formula & symmetry & functional & shortest distance from Ca to its first shell of neighbours [Å] & longest distance from Ca to its first shell of neighbours [Å] \\
\hline
Bi$_{4}$Zn$_{2}$Sr$_{2}$CaBa & Cm, no. 8 & r2SCAN & 3.155 & 3.370 \\